LiCd2GaS4 (space group I-42m), -1.5% biaxial strain in the (001) plane; GGA-PBEsol (remark: without LO-TO splitting); highest phonon wavenumber at q = 0 (without LO–TO splitting) 361 1/cm